| crystal | case | functional | remark | A(¹¹B) principal value (smallest in magnitude) [MHz] | principal ¹¹B hyperfine coupling constant with the second-largest absolute value [MHz] | largest-magnitude principal value of A(¹¹B) [MHz] | core polarisation term of the ¹¹B isotropic HFCC [MHz] |
|---|---|---|---|---|---|---|---|
| cubic BN | Co_B, charge +1, spin 1/2, about Cs symmetry, nucleus: B with 4 N at 1.55 to 1.56 Å, 2.64 Å from the atom with the most spin, mean of 2 alike | HSE06 | in a test radical the isotropic part was over 25% off the all-electron value | 4.73 | 4.93 | 8.82 | -0.53 |